| formula | system | theory | remark | binding energy (positive if bound) relative to interstitial H 6.0 Å into the amorphous InGaZnO4, Fermi level at the CBM of amorphous InGaZnO4 [eV] |
|---|---|---|---|---|
| C on O's site with added H near the interface of amorphous SiO2 on amorphous InGaZnO4 | 2.5 Å into the amorphous InGaZnO4 from interface 2 | HSE06 hybrid DFT | one site in one model; includes a wider rearrangement of the stack; an unsure charge correction; not checked against measurements | 0.25 |